Calculated properties

compound; case; method; remark; result
bare tetragonal SrTiO3(001), SrO-ended; ordered monolayer of the amine C8H19N (R-NH2 → RNH2*, R = octyl), 3.3 molecules per nm², 1 per cell; rev-vdW-DF2; not checked against measurements; "ΔE_rxn per molecule (vs uncoated surface + gas, negative if favourable) -1.30 eV; area-normalized reaction energy with respect to the uncoated substrate and the vapor (negative values favorable) -4.3 eV/nm²"
pristine (0001) facet of Re; ordered monolayer of the amine C12H27N (R-NH2 → RNH2*, R = dodecyl), 5.08 molecules per nm², 1 per cell; BEEF-vdW on rev-vdW-DF2 geometries; not checked against measurements; "ΔE_rxn per molecule (vs uncoated surface + gas, negative if favourable) -1.18 eV; bare-surface work function Φ0 5.23 eV"
bare Al(111); ordered monolayer of the alcohol C8H18O (R-OH → RO* + ½ H2, R = octyl), 4.84 molecules per nm², 1 per cell; r2SCAN+rVV10 on rev-vdW-DF2 geometries; "not checked against measurements; a thicker slab binds a little more weakly"; ΔE_rxn per molecule (vs uncoated surface + gas, negative if favourable) -1.65 eV
pristine (111) facet of Au; ordered monolayer of the thiol C6H5F9S (R-SH → RS* + ½ H2, R = 1H,1H,2H,2H-perfluorohexyl), 2.29 molecules per nm², 1 per cell; r2SCAN+rVV10 on rev-vdW-DF2 geometries; "not checked against measurements; without the metal adatoms that real thiolates bind; without the herringbone reconstruction"; ΔE_rxn per molecule (vs uncoated surface + gas, negative if favourable) -1.29 eV
pristine (0001) facet of Ru; ordered monolayer of the phosphonic acid C18H39O3P (R-PO(OH)2 → RPO3* + H2, R = octadecyl), 3.17 molecules per nm², 1 per cell; r2SCAN+rVV10 on rev-vdW-DF2 geometries; not checked against measurements; "ΔE_rxn per molecule (vs uncoated surface + gas, negative if favourable) -3.50 eV; bare-surface work function Φ0 5.16 eV"
bare Ta(110); ordered monolayer of the sulfonic acid C10H5F17O3S (R-SO3H → RSO3* + ½ H2, R = 1H,1H,2H,2H-perfluorodecyl), 2.61 molecules per nm², 1 per cell; optB88-vdW on rev-vdW-DF2 geometries; not checked against measurements; ΔE_rxn per molecule (vs uncoated surface + gas, negative if favourable) -3.67 eV
bare AlN(10-10); ordered monolayer of the carboxylic acid C8H8O2 (R-COOH → RCOO* + H*, R = benzyl, H* on a surface anion), 4.32 molecules per nm², 2 per cell; r2SCAN+rVV10 on rev-vdW-DF2 geometries; not checked against measurements; ΔE_rxn per molecule (vs uncoated surface + gas, negative if favourable) -4.64 eV
hydroxylated monoclinic ZrO2(-111) with 4.5 bridging OH per nm²; ordered monolayer of the silanetriol C8H20O3Si (O-H* + R-Si(OH)3 → O-Si(OH)2R* + H2O, R = octyl), 2.25 molecules per nm², 1 per cell; optB88-vdW on rev-vdW-DF2 geometries; "not checked against measurements; the silanes aren't cross-linked; protons moved, so the layer isn't quite the equation's product; includes a rearrangement of the surface"; ΔE_rxn per molecule (vs uncoated surface + gas, negative if favourable) -2.31 eV